Calculations on C13H10N2O6S (P-1) with r2SCAN+rVV10 yield an average Bader volume per C atom of 10.0 Å3, an average Bader volume per H atom of 5.2 Å3, an average Bader volume per O atom of 16.5 Å3, an average Bader volume per N atom of 10.2 Å3 and an average Bader volume per S atom of 5.5 Å3.
Calculations on RuScLaO6 (P312) with r2SCAN yield a La 5d partial density of states at the Fermi level per eV per La atom of 0.061, a La 4f partial density of states at the Fermi level per eV per La atom of 0.046, a Sc 3d partial density of states at the Fermi level per eV per Sc atom of 0.052, a Ru 4d partial density of states at the Fermi level per eV per Ru atom of 1.40 and an O 2p partial density of states at the Fermi level per eV per O atom of 0.36.
Calculations on SrPtAl3 (Pnma) with r2SCAN yield a plasma energy of 3.54 eV, an rms electron group velocity at E_F of 5.42 ×10⁵ m/s, a resistivity–mean free path product (ρλ) of 22.8 ×10⁻¹⁶ Ω m², a minimum plasma energy ħω_p of 2.71 eV, a largest principal value of ω_p of 4.49 eV and a resistivity–mean free path product along the best axis of 15.1 ×10⁻¹⁶ Ω m².
With r2SCAN, we obtain for Ti2NiPdCu2In2 (P-4m2) a ⟨q_Bader⟩(Ti) of 1.37 e, a ⟨q_Bader⟩(Ni) of -0.86 e, a ⟨q_Bader⟩(Pd) of -1.13 e, a ⟨q_Bader⟩(Cu) of -0.49 e and a ⟨q_Bader⟩(In) of 0.11 e.